DFT results

compound; system; theory; remark; Gibbs energy of the reactant complex relative to the separated reactants (25 °C) [kJ/mol]; Gibbs energy of the first transition state relative to the separated reactants (Si-O forms, 25 °C) [kJ/mol]; Gibbs energy of the intermediate relative to the separated reactants (adduct, 25 °C) [kJ/mol]; Gibbs energy of the second transition state relative to the separated reactants (Si-N breaks, 25 °C) [kJ/mol]; Gibbs energy of the product complex relative to the separated reactants (25 °C) [kJ/mol]
Si–N bond cleavage by H3PO4 together with H3O⁺ in the silicon nitride cluster model Si(OH)3-NHSi(OH)3 in aqueous solution; reactants plus 3 explicit H2O, preformed etchant complex conc. 1 M, associative mechanism; r²SCAN-D4/SMD//B3LYP-D4; this method missed its lab check; 7.5; 40.8; -1.8; 11.9; -61.9